| formula | system | method | remark | energy of the transition state relative to the neutral passivated site alone and a hole at the valence edge of Si0.75Ge0.25 [eV] | energy of the final state relative to the neutral passivated site alone and a hole at the valence edge of Si0.75Ge0.25 [eV] |
|---|---|---|---|---|---|
| threefold-coordinated Si atom bonded to two O and one Si near the interface of SiO2 on Si0.75Ge0.25(110) strained to the in-plane lattice constant of Si | 1.4 Å into the amorphous SiO2 from interface 1, total charge +1, reaction: Si-H → bare Si + H in a nearby bond | HISS | one path at one site in one model; the same calculation in HSE06 missed its lab check | 3.04 | 2.44 |